Calculated properties

Task: estimate the DD-PBE0 result for interstitial O in amorphous InGaZnO4 (at a site where it rests at charge 0 as a peroxide ion, with O bonded to Ga at 1.88 Å, Zn at 1.98 Å, and O bonded to Zn at 2.02 Å, In at 2.45 Å) (remark: a learned potential made the glass; not checked against measurements, and a related check on crystals missed; a single hole may be bound too weakly; one site in one model; includes a lasting rearrangement of the glass).
Answer: transition level below conduction band (0/-1) 1.28 eV, transition level below conduction band (-1/-2) 1.89 eV, transition level above valence band (0/-1) 2.23 eV and transition level above valence band (-1/-2) 1.62 eV